Calculated properties

With HSE03, we obtain for Ge2O8SiSn (P1, no. 1) a calculated energy gap of 4.86 eV.
Calculations on Sb(Ge) in rutile GeO2 (P4_2/mnm, no. 136) (1 in 8) with DFT (PBEsol) yield a cell parameter a of 4.505 Å, a lattice parameter c of 2.958 Å and a relative change in mean atomic volume of 5.490 %.